r²SCAN predicts that SnZn₂Ba₂ (space group C2/c, no. 15) has a mean bond length between the Zn site and its 10 nearest neighbours of 3.308 Å.